Computed values

Task: estimate the r²SCAN+U result for MnCoF₄ (P4/mmm).
Answer: density 4.82 g/cm³ and energy above competing phases 39 meV/atom

Task: estimate the DFT (PBEsol) result for PbTlAu₄Sb₂ (Pm).
Answer: density 12.32 g/cm³ and states at Fermi level 0.23 per eV per atom

In the lab, Li2BeSiO4 (liberite, Pc) shows a density of 2.69 g/cm³ (from X-ray cell).
Q: What does r2SCAN meta-GGA give for lithium beryllium silicate (Li₂BeSiO₄) (I4̄2m)?
A: The density is 2.78 g/cm³, the energy above competing phases is 83 meV/atom and the cohesive energy is 5.62 eV/atom.

Task: estimate the r2SCAN meta-GGA result for CsCl-type ZnRh.
Answer: density 10.50 g/cm³, energy above competing phases -41 meV/atom, cohesive energy 3.89 eV/atom and states at Fermi level 0.47 per eV per atom

When CdSnP2 (I-42d) is measured, the density is 4.853 g/cm³ (chalcopyrite, X-ray).
Task: estimate the r²SCAN+rVV10 result for chalcopyrite CdSnP2 (I-42d).
Answer: density 4.83 g/cm³, energy above competing phases -31 meV/atom and cohesive energy 3.13 eV/atom

Q: What does r2SCAN meta-GGA give for InZn₂NaS₄ (R3̄m)?
A: The density is 4.03 g/cm³ and the energy above competing phases is 28 meV/atom.

Q: What does r2SCAN meta-GGA give for Zn2GeS4 (I-4)?
A: The density is 3.81 g/cm³, the energy above competing phases is 19 meV/atom and the cohesive energy is 3.38 eV/atom.

Q: What does r²SCAN+rVV10 give for Mo₂SbS₂ (P2₁/m)?
A: The density is 6.64 g/cm³, the energy above competing phases is -13 meV/atom, the cohesive energy is 4.81 eV/atom and the states at Fermi level is 0.36 per eV per atom.

Q: What does r2SCAN meta-GGA give for BP₅ (Amm2)?
A: The density is 2.64 g/cm³, the energy above competing phases is 135 meV/atom, the cohesive energy is 3.88 eV/atom and the states at Fermi level is 0.21 per eV per atom.

Q: What does r2SCAN meta-GGA give for AlGa₂Nb (I4/mmm)?
A: The density is 6.93 g/cm³, the energy above competing phases is 51 meV/atom, the cohesive energy is 4.30 eV/atom and the states at Fermi level is 0.14 per eV per atom.

Task: estimate the DFT (PBEsol) result for Tl₄BSe₃Br (R3m).
Answer: density 7.24 g/cm³

Task: estimate the r2SCAN meta-GGA result for double perovskite MgPb₂TeO₆ (R3̄).
Answer: density 8.61 g/cm³, energy above competing phases 2 meV/atom and cohesive energy 4.28 eV/atom

Q: What does r²SCAN+rVV10 give for Cd₂CeO₂F₄ (P3̄m1)?
A: The density is 6.69 g/cm³, the energy above competing phases is 22 meV/atom and the cohesive energy is 4.73 eV/atom.

Task: estimate the r²SCAN+rVV10 result for Ta₂InS₄ (R3̄m).
Answer: density 7.15 g/cm³, energy above competing phases 17 meV/atom, cohesive energy 5.62 eV/atom and states at Fermi level 0.47 per eV per atom

Experimentally, CdAu (trigonal, P31m) has a density of 14.02 g/cm³ (298 K, X-ray density, X-ray diffraction).
Q: What does r2SCAN meta-GGA give for B19 CdAu (Pmma)?
A: The density is 13.65 g/cm³, the energy above competing phases is -2 meV/atom, the cohesive energy is 2.46 eV/atom and the states at Fermi level is 0.25 per eV per atom.

Q: What does r²SCAN+rVV10 give for Hg2TaOF5 (P1)?
A: The density is 7.73 g/cm³ and the energy above competing phases is -20 meV/atom.

Experimentally, AlNa3P2 (Ibam) has a density of 1.94 g/cm³ (orthorhombic, X-ray density).
Q: What does r²SCAN+rVV10 give for AlNa₃P₂ (Ibam)?
A: The density is 1.99 g/cm³, the energy above competing phases is -62 meV/atom and the cohesive energy is 3.01 eV/atom.

Task: estimate the r²SCAN+rVV10 result for ZrHSe (P6̄m2).
Answer: density 6.69 g/cm³, energy above competing phases 137 meV/atom, cohesive energy 4.71 eV/atom and states at Fermi level 0.56 per eV per atom

Q: What does r2SCAN meta-GGA give for NaTlS (R-3m)?
A: The density is 5.28 g/cm³, the energy above competing phases is 14 meV/atom and the cohesive energy is 2.88 eV/atom.

Task: estimate the r²SCAN+rVV10 result for TiTl₄S₄ (P1̄).
Answer: density 6.48 g/cm³ and cohesive energy 3.78 eV/atom

Task: estimate the r2SCAN meta-GGA result for Al₂Zn₂CuIr₃ (P4/mmm).
Answer: density 13.01 g/cm³, energy above competing phases 23 meV/atom, cohesive energy 5.06 eV/atom and states at Fermi level 0.16 per eV per atom

Q: What does r2SCAN meta-GGA give for OsReVTi (F4̄3m)?
A: The density is 13.92 g/cm³, the energy above competing phases is 68 meV/atom, the cohesive energy is 6.81 eV/atom and the states at Fermi level is 0.20 per eV per atom.

Task: estimate the r2SCAN meta-GGA result for Pt5HgSi (P4/mmm).
Answer: density 17.79 g/cm³, energy above competing phases 32 meV/atom, cohesive energy 5.12 eV/atom and states at Fermi level 0.63 per eV per atom

Q: What does r²SCAN+rVV10 give for PbZr (Fm3̄m)?
A: The density is 9.62 g/cm³, the cohesive energy is 4.75 eV/atom and the states at Fermi level is 0.25 per eV per atom.

Q: What does r2SCAN meta-GGA give for RhSiP (Pmn2₁)?
A: The density is 5.99 g/cm³, the cohesive energy is 5.07 eV/atom and the states at Fermi level is 0.176 per eV per atom.

Task: estimate the r2SCAN meta-GGA result for SnIn₃Tl₂Ba₅ (P6̄m2).
Answer: density 6.46 g/cm³, energy above competing phases 40 meV/atom, cohesive energy 2.86 eV/atom and states at Fermi level 0.32 per eV per atom

In experiments on PbSnO3 (phase not stated), the density is 8.1 g/cm³.
Q: What does r2SCAN meta-GGA give for lead metastannate (PbSnO₃) (R3c)?
A: The density is 9.10 g/cm³, the energy above competing phases is 62 meV/atom and the cohesive energy is 4.50 eV/atom.

Task: estimate the r2SCAN meta-GGA result for VAg₂LiO₄ (I4̄2m).
Answer: density 5.33 g/cm³, energy above competing phases 30 meV/atom and cohesive energy 4.58 eV/atom

Task: estimate the r²SCAN+rVV10 result for Ru2CuSb (Fm-3m).
Answer: density 11.21 g/cm³, energy above competing phases 158 meV/atom, cohesive energy 5.03 eV/atom and states at Fermi level 1.07 per eV per atom

Q: What does r²SCAN+rVV10 give for RuLaGe (P4/nmm)?
A: The density is 7.93 g/cm³, the energy above competing phases is -19 meV/atom, the cohesive energy is 5.74 eV/atom and the states at Fermi level is 0.79 per eV per atom.

Q: What does DFT (PBEsol) give for Na₃SbSeS₃ (R3m)?
A: The density is 3.26 g/cm³.

Task: estimate the r2SCAN meta-GGA result for Re₃Sr₂O₁₂Cl (P1̄).
Answer: density 4.58 g/cm³, energy above competing phases 23 meV/atom and cohesive energy 5.65 eV/atom